DFT results

Compound & System & Functional & Remark & Rice-Wang embrittlement energy per solute atom, signed negative for embrittlers and positive for cohesion enhancers, solute at its lowest-energy site on either fracture surface [eV] \\
\hline
N at the (20-21)[1-210] symmetric tilt grain boundary in hcp Ru & one solute atom per 0.72 nm² & DFT (PBEsol) & only its sign in r2SCAN was checked against measurements & -1.60 \\
C segregated at the Σ3 (111)[1-10] symmetric tilt grain boundary in fcc Cu & one segregated atom for every 0.66 nm² of boundary & DFT (PBEsol) & only its sign in r2SCAN was checked against measurements & -0.25 \\